CoPt2Pd2 in I4/mmm, No. 139
functional: DFT (PBEsol)
volume: 14.0 Å³ per atom

Sn2S3Se in P-1, No. 2, two-dimensional structure, 2 monolayers
functional: r²SCAN+D3(BJ)
cleavage energy: 0.28 J/m²